Simulation summary

Within HSE06 ΔSCF on r2SCAN+rVV10 geometries, an O atom (in C7H9MgO3; bonded to C and O; one of 2 alike) of the adsorbed product of the step O-Mg(EtCp)* + O3 → O-Mg(EtCpO3)* (earlier: Mg(EtCp)2 binds at O-H and loses EtCp as EtCpH) on (101) surface of α-cristobalite SiO2 with a single-silanol density of 4.9 nm⁻² (0.61 nm⁻² coverage) (remark: its lab check passed, but had no case like this; the product may have lower forms; less sure, as electrons probably drifted into a level that the hole pulls down) is found to have an O 1s BE (vs. E_vac of the adsorbate-free surface, one-point calibration to experiment) of 538.19 eV and an oxygen 1s core-electron binding energy shift (ΔCEBE) from the same level in the substrate of 0.24 eV.
An O atom (bonded to C, and to Hf of the surface; O-C 1.27 Å, O-surface Hf 2.26 Å) of intact adsorbed Co(CO)3(NO) on hydroxylated (-111) face of monoclinic-phase HfO2 bearing 2.3 terminal and 2.3 bridging OH groups per square nanometer (0.76 nm⁻² coverage) was studied in PBEsol ΔSCF on r2SCAN+rVV10 geometries (remark: its lab check passed, but had no case like this; a bond of the surface opens), where its O 1s BE (vs. E_vac of the adsorbate-free surface, one-point calibration to experiment) equals 536.62 eV and its oxygen 1s core-electron binding energy shift (ΔCEBE) from the same level in the substrate equals 1.27 eV.